At the GGA-PBEsol level, LiHg$_{2}$AlSe$_{4}$ [I$\bar{4}$] shows a Debye temperature derived from elastic moduli of 180.3 K.

According to MS-PBEl, HfO$_{2}$ [Pbcn] (+1.5% uniaxial deformation along [001], cell otherwise fixed) has an effective mass of electrons of 0.99 m0.

According to GGA-PBEsol, Zr$_{6}$CN$_{4}$O [C2] has a N(E) within ~0.4 eV of E$_{F}$ of 0.308 states/eV per atom.

According to r²SCAN, BaZrF6 [Fm-3m] has a median energy of optical excitations of 12.53 eV.

According to WC, Mg$_{2}$CdO$_{3}$ [P2/m] has a formation enthalpy of -2.23 eV atom⁻¹.

According to HSE06, chalcopyrite ZnSnSb$_{2}$ (biaxially strained by -2% in the (110) plane) has a calculated lowest direct bandgap of 0.518 eV, a strain energy E$_{s}$ of 8.009 meV/atom and an average in-plane normal stress (+ tensile, − compressive) of -2.060 GPa. When unstrained ZnSnSb2 (chalcopyrite, I-42d) is measured, the band gap is 0.4 eV.

At the PET-OMAD-S (machine-learned potential) level, LiHg$_{2}$InSe$_{2}$S$_{2}$ [P$\bar{4}$] (biaxially strained by -1% in the (001) plane) shows a strain energy E$_{s}$ of 0.695 meV/atom and an average in-plane normal stress (+ tensile, − compressive) of -0.444 GPa.

At the HSE06 level, IrF$_{4}$ [Fdd2] (biaxially strained by -0.5% in the (100) plane) shows a net magnetic moment μ of 0.20 Bohr magnetons per atom.

At the LDA level, Ge$_{3}$SSe$_{3}$Te$_{2}$ [P3m1] ((0001)-plane biaxial strain: -3.6%, cell clamped out of plane) shows a N(E) within ~0.2 eV of E$_{F}$ of 0.479 states/eV per atom.

At the r²SCAN level, NbRu$_{5}$CuAl$_{5}$ [I$\bar{4}$m2] shows a cell volume per atom of 13.7 A^3/atom.

According to r²SCAN, WTi2O6 [C2] (remark: doubtful: it includes the strain energy of another functional's geometry) has a formation enthalpy of -2.60 eV atom⁻¹.

According to GGA-PBEsol, TiOF$_{2}$ [P4/mmm] has a formation enthalpy of -3.24 eV atom⁻¹.